[PBEsol] BaAs2P in C2/m (remark: without LO-TO splitting): highest-frequency Γ mode without LO–TO splitting = 421 1/cm
[PBEsol] CrFe5Ni6 in C2/m (remark: doubtful; without LO-TO splitting): highest-frequency Γ mode without LO–TO splitting = 293 1/cm
[MACE-MPA-0 (machine-learned potential)] KZrTe2 in R3m (remark: without LO-TO splitting): highest-frequency Γ mode without LO–TO splitting = 177 1/cm
[LDA] LiScI4 in C2/m (remark: without LO-TO splitting): highest-frequency Γ mode without LO–TO splitting = 300 1/cm
[PBEsol] Ir2PdGa3 in P4/mmm (remark: without LO-TO splitting): highest-frequency Γ mode without LO–TO splitting = 245 1/cm
[SevenNet-l3i5 (machine-learned potential)] BaCaCu2Si2 in P-3m1 (remark: without LO-TO splitting): highest-frequency Γ mode without LO–TO splitting = 274 1/cm
[PBEsol] Fe4Pt5 in I4/mmm (remark: without LO-TO splitting): highest-frequency Γ mode without LO–TO splitting = 232 1/cm
[EAM (force field)] Pt8PdCu2 in C2/m (remark: without LO-TO splitting): highest-frequency Γ mode without LO–TO splitting = 202 1/cm
[PET-OMAD-S (machine-learned potential)] AgZnGa in I4mm (remark: without LO-TO splitting): highest-frequency Γ mode without LO–TO splitting = 189 1/cm
[MACE-MPA-0 (machine-learned potential)] BaMnFeP2 in I-4m2 (remark: without LO-TO splitting): highest-frequency Γ mode without LO–TO splitting = 334 1/cm
[SevenNet-l3i5 (machine-learned potential)] ordered Sr0.5Ca2.5Mg2 in P4/mmm (remark: without LO-TO splitting): highest-frequency Γ mode without LO–TO splitting = 173 1/cm
[PBEsol] ZrTa2SiC4 in P3m1 (remark: without LO-TO splitting): highest-frequency Γ mode without LO–TO splitting = 701 1/cm
[PBEsol] Nb7Rh6 in R-3m (remark: without LO-TO splitting): highest-frequency Γ mode without LO–TO splitting = 316 1/cm
[PET-MAD-S 1.6 (machine-learned potential)] Ti2PdCu2 in P4/nmm (remark: without LO-TO splitting): highest-frequency Γ mode without LO–TO splitting = 296 1/cm
[PBEsol] BaBiBO4 in C2/m (remark: without LO-TO splitting): highest-frequency Γ mode without LO–TO splitting = 1277 1/cm
[PBEsol] Sr6RhSb2 in P-62m (remark: without LO-TO splitting): highest-frequency Γ mode without LO–TO splitting = 153 1/cm
[PBEsol] Sc4ZrZn in P4/mmm (remark: without LO-TO splitting): highest-frequency Γ mode without LO–TO splitting = 192 1/cm
[PET-MAD-S 1.6 (machine-learned potential)] Ba2MgS2I2 in I4/mmm (remark: without LO-TO splitting): highest-frequency Γ mode without LO–TO splitting = 338 1/cm
[MACE-MPA-0 (machine-learned potential)] In8Sn3 in C2/m (remark: doubtful: it relaxed to a cell whose proportions differ from the given one's by over 8%; without LO-TO splitting): highest-frequency Γ mode without LO–TO splitting = 99 1/cm
[PET-OMAD-S (machine-learned potential)] BaMgBiH in P3m1 (remark: without LO-TO splitting): highest-frequency Γ mode without LO–TO splitting = 986 1/cm
[PBEsol] TiRu3Al2 in Cmmm (remark: without LO-TO splitting): highest-frequency Γ mode without LO–TO splitting = 344 1/cm
[PBEsol] Sc4FeTe in C2/c (remark: without LO-TO splitting): highest-frequency Γ mode without LO–TO splitting = 276 1/cm
[PBEsol] SnPtO4 in Cmmm (remark: without LO-TO splitting): highest-frequency Γ mode without LO–TO splitting = 768 1/cm
[PET-OMAD-S (machine-learned potential)] Y5InAl4 in P4/mmm (remark: without LO-TO splitting): highest-frequency Γ mode without LO–TO splitting = 236 1/cm
[SevenNet-0 (machine-learned potential)] Cr2FeAl in F-43m (remark: without LO-TO splitting): highest-frequency Γ mode without LO–TO splitting = 309 1/cm
[MACE-MPA-0 (machine-learned potential)] BaAu4As2 in C2/m (remark: without LO-TO splitting): highest-frequency Γ mode without LO–TO splitting = 181 1/cm
[PBEsol] PdAg4Sn in C2/m (remark: without LO-TO splitting): highest-frequency Γ mode without LO–TO splitting = 179 1/cm
[EAM (force field)] Ta5Mo in C2/m (remark: without LO-TO splitting): highest-frequency Γ mode without LO–TO splitting = 191 1/cm
[PBEsol] Pb2SnSTe2 in P3m1 (remark: without LO-TO splitting): highest-frequency Γ mode without LO–TO splitting = 176 1/cm
[MACE-MPA-0 (machine-learned potential)] La3Ni3Ge2 in Cmcm (remark: without LO-TO splitting): highest-frequency Γ mode without LO–TO splitting = 222 1/cm
[PET-OMAD-S (machine-learned potential)] NbW4Mo in C2/m (remark: without LO-TO splitting): highest-frequency Γ mode without LO–TO splitting = 259 1/cm
[PBEsol] SrCo2N2 in I4/mcm (remark: without LO-TO splitting): highest-frequency Γ mode without LO–TO splitting = 977 1/cm